[HSE06+D3] O1-nickel dioxide: theoretical band gap = 2.66 eV